Simulation summary

Crystal & Case & Method & Remark & Result \\
\hline
low-density amorphous structure of InGaZnO$_4$ at 4.75 grams per cubic centimetre & O atom (bonded to 2 In and 2 Zn; 3.58 Å from the defect) at interstitial H (charge -1; as a hydroxyl; nearest metals Zn at 2.5 Å, In at 2.6 Å, Zn at 2.6 Å, In at 3.0 Å and Zn at 3.0 Å) & HSE06 on r2SCAN geometries & such values missed their lab check; a learned potential made the glass; it may ionize in a larger cell; metals trap two of the electrons, and in HSE06 such forms are almost never as stable as charge +1 & quadrupole coupling C_Q of ¹⁷O 3.23 MHz \\
amorphous indium gallium zinc oxide with an atomic ratio of In:Ga:Zn = 2:1:1 & O atom (bonded to 3 In and 1 Zn; 3.82 Å from the defect) at an O vacancy (charge +2; the missing O was bonded to 2 In and 2 Zn; nearest metals Zn at 1.8 Å, Zn at 2.1 Å, In at 2.3 Å, In at 2.7 Å and Ga at 3.3 Å) & HSE06 on r2SCAN geometries & such values missed their lab check; a learned potential made the glass; includes a lasting rearrangement of the glass & quadrupole coupling C_Q of ¹⁷O 3.97 MHz \\
amorphous In-Ga-Zn oxide (In:Ga:Zn = 1:1:2) & O atom (bonded to 1 In, 1 Ga and 2 Zn; 3.75 Å from the defect) at an O vacancy (charge +2; the missing O was bonded to 2 In and 1 Ga; nearest metals In at 2.2 Å, Ga at 2.5 Å, In at 2.5 Å, Zn at 3.4 Å and In at 3.9 Å) & HSE06 on r2SCAN geometries & such values missed their lab check; a learned potential made the glass; includes a lasting rearrangement of the glass & quadrupole coupling C_Q of ¹⁷O -2.12 MHz \\
amorphous indium gallium zinc oxide with an atomic ratio of In:Ga:Zn = 4:2:3 & O atom (bonded to 1 In, 1 Ga and 1 Zn; 3.74 Å from the defect) at an O vacancy (charge +2; the missing O was bonded to 2 In, 1 Ga and 1 Zn; nearest metals Zn at 1.8 Å, Ga at 2.5 Å, In at 2.6 Å, In at 2.7 Å and Zn at 3.5 Å) & HSE06 on r2SCAN geometries & such values missed their lab check; a learned potential made the glass; the structure isn't a minimum in HSE06 & quadrupole coupling C_Q of ¹⁷O 5.56 MHz \\
a-InZnO (In:Zn = 1:1) & O atom (bonded to 2 In and 2 Zn at 2.00 to 2.15 Å), defect-free, quenched sample 4 & r2SCAN & such values missed their lab check; a learned potential made the glass & quadrupole coupling C_Q of ¹⁷O 2.28 MHz; field-gradient asymmetry η 0.75 \\
a-InZnO (In:Zn = 1:3) & O atom (bonded to 2 In and 2 Zn; 3.62 Å from the defect) at interstitial H (charge -1; as a hydroxyl; nearest metals Zn at 2.4 Å, In at 2.5 Å, Zn at 2.6 Å, In at 2.6 Å and Zn at 2.8 Å) & HSE06 on r2SCAN geometries & such values missed their lab check; a learned potential made the glass; metals trap two of the electrons, and in HSE06 such forms are almost never as stable as charge +1; includes a lasting rearrangement of the glass & quadrupole coupling C_Q of ¹⁷O 1.34 MHz \\
amorphous In-Ga-Zn oxide (In:Ga:Zn = 1:3:6) & O atom (bonded to 2 In and 1 Ga; to 2 In, 1 Ga and 1 Zn without the defect; 3.76 Å from the defect) at interstitial H (charge -1; as a hydroxyl; nearest metals Ga at 2.4 Å, Zn at 2.6 Å, In at 2.7 Å, In at 2.7 Å and Zn at 3.0 Å) & HSE06 on r2SCAN geometries & such values missed their lab check; a learned potential made the glass; metals trap two of the electrons, and in HSE06 such forms are almost never as stable as charge +1 & quadrupole coupling C_Q of ¹⁷O 5.51 MHz \\
a-InGaO (In:Ga = 3:1) & O atom (bonded to 3 In and 1 Ga at 1.93 to 2.22 Å), defect-free, quenched sample 3 & LAK on r2SCAN geometries & such values missed their lab check; a learned potential made the glass & quadrupole coupling C_Q of ¹⁷O -3.39 MHz \\
amorphous In-Ga-Zn oxide (In:Ga:Zn = 5:1:3) & O atom (bonded to 3 In at 2.11 to 2.31 Å), defect-free, quenched sample 1 & r2SCAN & such values missed their lab check; a learned potential made the glass & quadrupole coupling C_Q of ¹⁷O -3.04 MHz; field-gradient asymmetry η 0.59 \\
amorphous indium gallium zinc oxide with an atomic ratio of In:Ga:Zn = 4:1:1 & O atom (bonded to 2 In and 1 Ga; 3.51 Å from the defect) at an O vacancy (charge 0; the missing O was bonded to 2 In and 1 Ga; nearest metals In at 1.6 Å, In at 1.8 Å, Ga at 2.8 Å, In at 3.2 Å and In at 3.9 Å) & HSE06 on r2SCAN geometries & such values missed their lab check; a learned potential made the glass; includes a lasting rearrangement of the glass & quadrupole coupling C_Q of ¹⁷O 4.67 MHz \\
amorphous In-Zn oxide (In:Zn = 2:1) & O atom (bonded to 3 In and 1 Zn at 2.03 to 2.16 Å), defect-free, quenched sample 1 & HSE06 on r2SCAN geometries & such values missed their lab check; a learned potential made the glass; the sign means little, as η is near 1 & quadrupole coupling C_Q of ¹⁷O 3.23 MHz \\
amorphous In-Ga-Zn oxide (In:Ga:Zn = 5:1:6) & O atom (bonded to 4 Zn; 2.66 Å from the defect) at an O vacancy holding one H (charge +1; as H on metal; the missing O was bonded to 1 In, 1 Ga and 2 Zn; nearest metals Ga at 1.8 Å, Zn at 2.0 Å, In at 2.1 Å, Zn at 2.7 Å and Zn at 3.0 Å) & HSE06 on r2SCAN geometries & such values missed their lab check; a learned potential made the glass & quadrupole coupling C_Q of ¹⁷O -2.14 MHz \\
a-GaZnO (Ga:Zn = 1:1) & O atom (bonded to 2 Ga and 1 Zn; 3.96 Å from the defect) at an O vacancy (charge 0; the missing O was bonded to 3 Ga; nearest metals Ga at 1.5 Å, Ga at 1.7 Å, Ga at 2.7 Å, Zn at 3.1 Å and Zn at 3.2 Å) & HSE06 on r2SCAN geometries & such values missed their lab check; a learned potential made the glass & quadrupole coupling C_Q of ¹⁷O 4.96 MHz \\
amorphous In-Ga-Zn oxide (In:Ga:Zn = 1:1:4) & O atom (bonded to 1 Ga and 3 Zn; 3.04 Å from the defect) at an O vacancy (charge 0; the missing O was bonded to 1 Ga and 3 Zn; nearest metals Zn at 1.5 Å, Ga at 1.6 Å, Zn at 2.2 Å, Zn at 2.6 Å and Zn at 2.8 Å) & HSE06 on r2SCAN geometries & such values missed their lab check; a learned potential made the glass; includes a lasting rearrangement of the glass & quadrupole coupling C_Q of ¹⁷O -2.59 MHz \\
amorphous Ga2O3 & O atom (bonded to 3 Ga at 1.82 to 2.05 Å), defect-free, quenched sample 4 & r2SCAN with semicore states & such values missed their lab check; a learned potential made the glass & quadrupole coupling C_Q of ¹⁷O 6.38 MHz \\
a-InZnO (In:Zn = 1:5) & O atom (bonded to 1 In and 3 Zn at 1.96 to 2.13 Å) (the higher in coupling of 2 such), defect-free, quenched sample 2 & HSE06 on r2SCAN geometries & such values missed their lab check; a learned potential made the glass & quadrupole coupling C_Q of ¹⁷O 1.91 MHz \\